Calculated properties

Within HSE, tetragonal Hf<sub>2</sub>NbC<sub>2</sub>N [I4mm] is found to have a density of states within about 0.2 eV of the Fermi level of 0.235 states/eV per atom.
cubic TiAuGa [F-43m] was studied in GGA-PBEsol (remark: without LO-TO splitting), where its highest zone-center phonon frequency equals 230 cm-1.
tetragonal CuAlO<sub>2</sub> [I-42d] was studied in MACE-MPA-0 (machine-learned potential), where its elastic constant C11 equals 135.8 GPa, its elastic constant C12 equals 147.5 GPa, its elastic constant C13 equals 115.8 GPa, its elastic constant C33 equals 177.8 GPa and its elastic constant C44 equals 50.85 GPa.
Within HISS, AlB4N4P [R3m] (+1.2% shear strain between [11-20] and [1-100]) is found to have an energy relative to the unstrained cell of 0.755 meV/atom and a shear stress of 2.594 GPa.
trigonal SrCaNBr [P-3m1] was studied in SG4, where its formation energy equals -1.3 eV/atom.
tetragonal PtRhB<sub>2</sub> [I-4m2] (under an applied pressure of 4.5 GPa) was studied in PET-MAD-S 1.6 (machine-learned potential), where its lowest optical phonon at the zone centre (negative if imaginary) equals 130.4 cm⁻¹.
monoclinic Ta<sub>4</sub>GeP<sub>3</sub> [C2] was studied in r2SCAN+SOC, where its volume equals 16 Å³/atom.
Within PET-OMat-S (machine-learned potential), cubic Sr<sub>4</sub>Ag [Pm-3m] is found to have a formation energy of -0.1 eV/atom.